DFT results

DD-r²SCAN gives Cl on the C site paired with vanadium on the Si site in 4H-SiC (most stable configuration of each charge state) (remark: not checked against measurements) a relaxation volume in charge state +3 with the Fermi level at the valence band maximum of 12.5 Å^3, a relaxation volume in charge state +3 with the Fermi level at the conduction band minimum of 13.9 Å^3, a strain derivative of the defect formation energy, dE_f/dε, for biaxial tension in the (001) plane, q = +3, EF at the VBM of -554 meV/%, a dE_f/dε for uniaxial stress ∥ [100] (ε > 0 in tension, q = +3, EF = E_VBM, min. over orientations) of -223 meV/% and a maximum strain derivative of the defect formation energy over orientations, uniaxial tension along [100], charge state +3, Fermi level at the VBM of -217 meV/%.
HSE06 predicts that Zr on the Al site paired with Zr on the Al site (Zr_Al–Zr_Al) in α-Al2O3 in No. 167 (most stable configuration of each charge state) (remark: not checked against measurements) has a relaxation volume in charge state -1 with the Fermi level at the valence band maximum of 26.3 Å^3 and a relaxation volume in charge state -1 with the Fermi level at the conduction band minimum of 18.1 Å^3.